Compound; Symmetry; Theory; C11 [GPa]; C12 [GPa]; C13 [GPa]; C22 [GPa]; C23 [GPa]; C33 [GPa]
Co2CuBaF8; P-1, no. 2; r²SCAN+U; 61.5; 29.0; 37.5; 70.5; 35.5; 84.2